{"compound": "Si dangling bond (backed by one Ge, one O and one Si) with added SH near the interface of HfO2/SiO2 on Si0.75Ge0.25(001) strained to Si", "system": "Si0.75Ge0.25 side, 0.6 Å from interface 1, i.e. the upper (001) face of Si0.75Ge0.25 meeting SiO2", "method": "HISS", "remark": "one site in one model; shallow levels aren't counted; a lower structure may be missing", "q (E_VBM ≤ EF ≤ E_CBM, Si0.75Ge0.25) [e]": 0.00}